{"formula": "RuPSe", "sg": "P21/c", "case": "temp. 600 K", "xc": "r2SCAN meta-GGA", "lattice thermal conductivity within one 100 nm grain (a) [W/(m K)]": 8.3, "lattice thermal conductivity within one 100 nm grain (b) [W/(m K)]": 8.5, "lattice thermal conductivity within one 100 nm grain (c) [W/(m K)]": 9.0}
{"formula": "TiTaB2", "sg": "Amm2", "xc": "r2SCAN meta-GGA", "highest phonon energy [meV]": 90}
{"formula": "TlCl", "sg": "Cmcm", "xc": "r²SCAN+rVV10 and r²SCAN", "electron Frohlich coupling": 2.32, "electron polaron binding [meV]": 51, "electron polaron mass [m_e]": 0.54, "hole Frohlich coupling": 2.90, "hole polaron binding [meV]": 65, "hole polaron mass [m_e]": 0.96}
{"formula": "ErNi2Ge2", "sg": "I4/mmm", "xc": "r2SCAN meta-GGA", "resistivity at 300 K (a) [μΩ cm]": 30, "resistivity at 300 K (c) [μΩ cm]": 16}